When CMoNRu [Amm2] is calculated with PBEsol, the energy of formation is 0.05 eV/atom.